| compound | system | method | remark | result |
|---|---|---|---|---|
| bond scission in adsorbed C2H2 to give 2 CH* on Ru(10-15) | - | rev-vdW-DF2 | this method missed its lab check | activation energy from the adsorbed reactant 1.07 eV; E_a,app (from the gas-phase reactant) -2.26 eV |
| the reaction CH3CC* → CH2CC* + H* on Mo(110) | - | r²SCAN+rVV10//rev-vdW-DF2 | the same calculation in rev-vdW-DF2 missed its lab check | activation energy from the adsorbed reactant 0.73 eV |
| reaction CCHCHCCHC* → CHCCHCHC* + C* on Rh(111) precovered with 4.0 CO per nm² | surface cell area 1.01 nm² | rev-vdW-DF2 | this method missed its lab check on clean surfaces' barriers | activation energy from the adsorbed reactant 1.37 eV; E_a,rev (from separately adsorbed products) 1.16 eV; change in apparent activation energy relative to the clean surface, both measured from the gas phase 0.09 eV |
| CH2CH2CCCHCHC* dissociation to CHCH2CCCHCHC* + H* at the (211) surface of iridium | - | RPBE//rev-vdW-DF2 | - | activation energy from the adsorbed reactant 0.31 eV |